We ran r2SCAN ΔSCF on r2SCAN+rVV10 geometries on a surface Ti atom (bonded to 7 Si, and to F of the adsorbate; 0.1 Å above the adsorbate-free surface's top heavy atom) beside intact adsorbed MoF6 on bare, unpassivated (001) surface of the C54 polymorph of TiSi$_2$ (0.64 nm⁻² coverage) (remark: its lab check passed, but had no case like this; the thin slab distorts; the surface is metastable, as it has a lower form; partly dissociated, with a bond stretched by over 18%; its calibration, in a metal, may not carry over; at best metastable, as a reacted form is lower; a bond of the surface opens) and found that its core-level Ti 2p3/2 binding energy (from the Fermi level, calibrated to one measured line) is 454.13 eV.